compound; system; theory; remark; energy of the transition state relative to the neutral site alone and H2O in the gas [eV]
near-interface Al-O bond (regular, non-defective) in the Al2O3/Ge(001) stack; 0.9 Å into the amorphous Al2O3 from interface 1, the upper (001) face of Ge against Al2O3, total charge 0, reaction: Al-O + H2O → Al-OH + H-O; HISS; "one path at one site in one model; an end point may not be fully relaxed; more than one step, with one saddle converged; not checked against measurements"; 0.22